BaAu in Pnma by phonons alone in PBEsol, at 300 K → mean free path of electrons at 300 K 6.3 nm
PbMgAu2S4 in I-4 by r2SCAN with spin-orbit coupling → band gap by r2SCAN with spin-orbit coupling 0.00 eV, topological band gap by r2SCAN 0.00 eV
LaPd2Al3 in P6/mmm by r2SCAN → plasma energy in r2SCAN 5.57 eV, resistivity at 300 K of a square wire 8 nm wide in r2SCAN 26.7 μΩ cm, phonon-limited resistivity at 77 K by Ziman's formula in r2SCAN 2.52 μΩ cm, rise of the phonon-limited resistivity with temperature at 300 K in r2SCAN 0.36 % per K, Drude lifetime of the electrons at 300 K in r2SCAN 10.1 fs, ratio of the highest to the lowest resistivity by direction 1.13
YAgPb2 in P4/mmm by r2SCAN → volume 25.3 Å³ per atom
KLiZnTe2 in I-4m2 by r2SCAN → formation energy -1.01 eV per atom
titanium trihydride (TiH3) in Fm-3m by r2SCAN → magnetic moment 0.13 μB per atom
CsBrCl4 in C2/m by r2SCAN+rVV10 → computed Kane energy of the transition across the least direct gap 0.00 eV
YGeTe3 in R-3 by r2SCAN+D4 → hole mass in the lightest direction 0.56 mₑ, hole mass in the heaviest direction 1.27 mₑ, holes' distance to the next band at their edge 0.00 eV, complexity factor of the electrons 9.6